| Compound | Symmetry | System | Method | Static k value |
|---|---|---|---|---|
| CaGaAsO | No. 186 | on the lattice of CaAlAsO | DFT (r2SCAN) | 12.8 |